We ran r2SCAN meta-GGA on a B atom occupying a Be lattice site (B_Be) in wurtzite beryllia (spin magnetic moments of 1 and 0 μB in charge states -2 and -3, respectively, metastable in charge state -3) (remark: it has rearranged away from the named sites; one charge is never the lowest (negative U); this method missed its lab check) and found that its (-2/-3) CTL above the VBM is 7.59 eV and its (-2/-3) CTL below the CBM is 0.97 eV.

We ran r2SCAN meta-GGA on a Ge–vacancy defect pair (Ge_Y–V_O) in C-type yttrium(III) oxide (minimum-energy configuration at every charge state) (remark: not checked against measurements) and found that its (+1/-1) CTL above the VBM is 3.55 eV, its dε(+1/-1)/dP, referenced to the VBM is 27 meV/GPa and its pressure coefficient of EC − ε(+1/-1) is 1 meV/GPa.

When a Ba–F defect pair (Ba_Hf–F_O) in monoclinic hafnium dioxide (O site with Hf coordination number 3 and average bond distance 2.08 Å, supercell moment 1 μB for charge 0, 0 μB for charge -1) is calculated with HISS (remark: one charge is never the lowest (negative U); this method missed its lab check), the (0/-1) CTL above the VBM is 1.82 eV and the (0/-1) CTL below the CBM is 4.76 eV.

We ran DD-r2SCAN on a vacancy–H defect pair (V_Si–Hᵢ) in β-trisilicon tetranitride (spin magnetic moments of 0 and 1 μB in charge states -1 and -2, respectively, metastable in charge state -1) (remark: a lower electronic state was found; one charge is never the lowest (negative U)) and found that its (-1/-2) CTL above the VBM is 0.79 eV and its (-1/-2) CTL below the CBM is 6.16 eV.

We ran HSE06 hybrid DFT on a B atom occupying a S lattice site (B_S) in CdI2-type hafnium disulphide (remark: not converged with the cell's size; an unsure finite-size correction) and found that its (+5/+3) CTL above the VBM is 0.89 eV and its (+5/+3) CTL below the CBM is 0.97 eV.

When B on Ga's site next to Mn on Ga's site in wurtzite GaN [P63mc] (in its lowest form at each charge) is calculated with HSE06 hybrid DFT (remark: not checked against measurements), the (0/-1) CTL above the VBM is 1.69 eV, the dε(0/-1)/dP, referenced to the VBM is 20 meV/GPa and the pressure coefficient of EC − ε(0/-1) is 18 meV/GPa.

We ran DD-r2SCAN on a Se atom occupying an O lattice site (Se_O) in monoclinic zirconium oxide (O site with Zr coordination number 3 and average bond distance 2.09 Å, supercell moment 0 μB for charge 0, 1 μB for charge -1) and found that its (0/-1) CTL above the VBM is 5.48 eV and its (0/-1) CTL below the CBM is 0.53 eV.

We ran HSE06 hybrid DFT on N on O's site in amorphous Ga-Zn oxide (Ga:Zn = 1:1) (mean over 3 sites with 1 Ga + 3 Zn around the replaced O) (remark: a learned potential made the glass; not checked against measurements, and a related check on crystals missed) and found that its (+1/-1) CTL above the VBM is 1.53 eV.

We ran HSE06 hybrid DFT on O on F's site next to O on F's site in CaF2 [Fm-3m] (in its lowest form at each charge) (remark: not checked against measurements) and found that its (+2/+1) CTL above the VBM is 2.34 eV.

We ran HSE06 hybrid DFT on Ti on B's site in cubic BAs [F-43m] (in its lowest form at each charge) (remark: not checked against measurements) and found that its (+1/0) CTL above the VBM is 0.53 eV, its dε(+1/0)/dP, referenced to the VBM is 42 meV/GPa and its pressure coefficient of EC − ε(+1/0) is -48 meV/GPa.

We ran DD-r2SCAN on Ga on Al's site next to a vacancy of O in alpha-Al2O3 [R-3c] (net spin 0 μB at charge +2 and 1 μB at charge +1, in a metastable form at charge +2) (remark: one charge is never the lowest (negative U)) and found that its (+2/+1) CTL above the VBM is 4.25 eV and its (+2/+1) CTL below the CBM is 5.90 eV.

When antisite Ga on the P sublattice (Ga_P) in GaP (gallium(III) phosphide) (minimum-energy configuration at every charge state) is calculated with HSE06 hybrid DFT (remark: not checked against measurements), the (-1/-2) CTL above the VBM is 1.21 eV, the dε(-1/-2)/dP, referenced to the VBM is 5 meV/GPa and the pressure coefficient of EC − ε(-1/-2) is -25 meV/GPa.

We ran r2SCAN with HSE06 band edges on interstitial Fe (Feᵢ) in LiNbO3-type lithium metatantalate (remark: a lower state may be missing; less sure for a partly filled d or f shell; a charge may not be stable; an unsure finite-size correction; the carriers may be the host's own; the host's gap is unsure; the guest may have taken a host atom's site) and found that its (+6/+5) CTL above the VBM is 0.16 eV and its (+6/+5) CTL below the CBM is 5.28 eV.

We ran DD-RSH-CAM on a K atom occupying an Al lattice site (K_Al) in YAG (yttrium aluminum garnet) (Wyckoff 16a site, 6-fold coordinated by O, mean neighbour distance 1.92 Å) (remark: the host's gap may be too wide) and found that its (+3/+2) CTL above the VBM is 1.32 eV, its (+3/+2) CTL below the CBM is 6.76 eV, its (+2/0) CTL above the VBM is 2.10 eV, its (+2/0) CTL below the CBM is 5.98 eV, its (0/-1) CTL above the VBM is 2.45 eV and its (0/-1) CTL below the CBM is 5.63 eV.

When Sn interstitial in hydrogenated amorphous silicon (a-Si:H, 10 at.% H) (average of the lowest-energy sites of the cells) is calculated with DD-PBE0 on r2SCAN geometries (remark: not checked against measurements; a learned potential made the glass; a charge between them is left out, as it didn't stay on the guest), the (+2/0) CTL above the VBM is 0.42 eV.

We ran r2SCAN meta-GGA on a vacancy–H defect pair (V_Si–Hᵢ) in zinc blende Si₀.₅Ge₀.₅ (alloy with ordered site occupancy, spin-only moment 1 μ_B at charge state 0, 2 μ_B at charge state -1) (remark: the spin is unsure; this method missed its lab check) and found that its (0/-1) CTL above the VBM is 0.27 eV and its (0/-1) CTL below the CBM is 0.50 eV.

We ran HSE06 hybrid DFT on Re on Cd's site in Mg3CdTe4 [P-43m] (an ordered alloy) (remark: spin-orbit coupling matters here, and is left out; less sure for a partly filled d or f shell; the host's gap may be too narrow) and found that its (+2/+1) CTL above the VBM is 0.36 eV, its (+2/+1) CTL below the CBM is 2.39 eV, its (+1/0) CTL above the VBM is 0.90 eV and its (+1/0) CTL below the CBM is 1.85 eV.

When an As atom occupying a Zn lattice site (As_Zn) in sphalerite (zinc(II) sulfide) is calculated with G0W0 from r2SCAN + r2SCAN relaxation energies (remark: a charge may not be stable; an unsure finite-size correction; the host's gap may be too narrow; not converged with the cell's size; not checked against measurements), the (+3/+2) CTL above the VBM is 0.30 eV.

When Sn on C's site in Si2CN4 [Aea2] is calculated with HSE06 hybrid DFT (remark: the carriers may be the host's own; a charge may not be stable; the host's gap may be too narrow), the (+2/0) CTL above the VBM is 0.74 eV and the (+2/0) CTL below the CBM is 5.04 eV.

When a Hf atom occupying a Zn lattice site (Hf_Zn) in ordered ZnSe₀.₂₅S₀.₇₅ [P4̄3m] (chemically ordered alloy) is calculated with G0W0 from r2SCAN + r2SCAN relaxation energies (remark: spin-orbit coupling matters here, and is left out; less sure for a partly filled d or f shell; the host's gap may be too narrow; not converged with the cell's size; not checked against measurements), the (+2/+1) CTL above the VBM is 2.39 eV and the (+1/0) CTL above the VBM is 2.73 eV.

When a Pd atom occupying a Nb lattice site (Pd_Nb) in trigonal LN is calculated with HSE06 hybrid DFT (remark: less sure for a partly filled d or f shell; a charge may not be stable; the host's gap is unsure), the (-1/-2) CTL above the VBM is 2.95 eV, the (-1/-2) CTL below the CBM is 2.18 eV, the (-2/-3) CTL above the VBM is 3.10 eV and the (-2/-3) CTL below the CBM is 2.03 eV.

When a Cr atom occupying an Al lattice site (Cr_Al) in AlAs (aluminium arsenide) (minimum-energy configuration at every charge state) is calculated with DD-r2SCAN (remark: not checked against measurements), the (+1/0) CTL above the VBM is 0.49 eV, the dε(+1/0)/dP, referenced to the VBM is 8 meV/GPa and the pressure coefficient of EC − ε(+1/0) is -26 meV/GPa.

When single Pt adatom on a freestanding 1T-ZrS₂ monolayer is calculated with dielectric-dependent range-separated hybrid r2SCAN (remark: such values missed their lab check), the (0/-1) CTL above the VBM is 2.51 eV, the (0/-1) CTL below the CBM is 0.35 eV, the Fermi-level position of the 0/-1 charge-state transition, with the vacuum level as zero is -5.00 eV, the (-1/-2) CTL above the VBM is 2.90 eV, the (-1/-2) CTL below the CBM is -0.04 eV and the Fermi-level position of the -1/-2 charge-state transition, with the vacuum level as zero is -4.61 eV.

We ran HSE06 hybrid DFT on an O-vacancy complex (O_C–V_C) in cubic diamond (carbon) (total spin moment of 3 μB in the -1 charge state and 2 μB in the -2 charge state) (remark: the spin is unsure) and found that its (-1/-2) CTL above the VBM is 4.88 eV and its (-1/-2) CTL below the CBM is 0.41 eV.

When a Sn atom occupying a Se lattice site (Sn_Se) in rock salt lead(II) selenide [Fm3̄m] is calculated with HSE06 hybrid DFT (remark: spin-orbit coupling matters here, and is left out; a lower state may be missing; this method missed its lab check), the (+4/-2) CTL above the VBM is 0.34 eV and the (+4/-2) CTL below the CBM is 0.38 eV.

We ran DD-r2SCAN on a N atom occupying an O lattice site (N_O) in anatase titania (spin magnetic moments of 2 and 1 μB in charge states +3 and +2, respectively, metastable in charge state +2) (remark: one charge is never the lowest (negative U)) and found that its (+3/+2) CTL above the VBM is 2.28 eV and its (+3/+2) CTL below the CBM is 1.69 eV.

We ran HSE06 hybrid DFT on interstitial O (Oᵢ) in ordered Mg₀.₂₅Zn₀.₇₅Se [P4̄3m] (chemically ordered alloy) (remark: a lower state may be missing; the host's gap may be too narrow; this method missed its lab check) and found that its (+1/0) CTL above the VBM is 0.13 eV, its (+1/0) CTL below the CBM is 2.51 eV, its (0/-2) CTL above the VBM is 1.87 eV and its (0/-2) CTL below the CBM is 0.77 eV.

When an Er atom occupying a Sb lattice site (Er_Sb) in stibnite antimony(III) sulfide [Pnma] (4c Wyckoff site, 5 S neighbors, mean distance 2.70 Å) is calculated with HSE06 hybrid DFT (remark: a lower state may be missing; the carriers may be the host's own; 4f levels left out), the (+2/0) CTL above the VBM is 0.43 eV, the (+2/0) CTL below the CBM is 1.40 eV, the (0/-2) CTL above the VBM is 1.48 eV and the (0/-2) CTL below the CBM is 0.36 eV.

When antisite As on the Ga sublattice (As_Ga) in CuAu-I ordered In₀.₅Ga₀.₅As [P4̄m2] (total spin moment of 0 μB in the +2 charge state and 1 μB in the +1 charge state) is calculated with DD-r2SCAN, the (+2/+1) CTL above the VBM is 0.21 eV and the (+2/+1) CTL below the CBM is 0.44 eV.

We ran HSE06 hybrid DFT on a Sr atom occupying a Ce lattice site (Sr_Ce) in ceria (cerium(IV) oxide) [Fm3̄m] (remark: r2SCAN misplaces the host's 4f levels; the host's gap may be too narrow) and found that its (+2/0) CTL above the VBM is 1.08 eV, its (+2/0) CTL below the CBM is 2.55 eV, its (0/-2) CTL above the VBM is 1.29 eV and its (0/-2) CTL below the CBM is 2.34 eV.

We ran HSE06 hybrid DFT on a Ga–S defect pair (Ga_Si–S_O) in low quartz (silicon dioxide) (minimum-energy configuration at every charge state) (remark: not checked against measurements) and found that its (0/-1) CTL above the VBM is 2.80 eV, its dε(0/-1)/dP, referenced to the VBM is 50 meV/GPa and its pressure coefficient of EC − ε(0/-1) is 55 meV/GPa.

We ran DD-r2SCAN on a F–F defect pair (Fᵢ–Fᵢ) in InGaZnO₄ (indium gallium zinc oxide) [P2/m] (cation-ordered cell, M = 1 μB at charge -1, M = 0 μB at charge -2, metastable structure in charge state -2) (remark: one charge is never the lowest (negative U)) and found that its (-1/-2) CTL above the VBM is 2.48 eV and its (-1/-2) CTL below the CBM is 1.60 eV.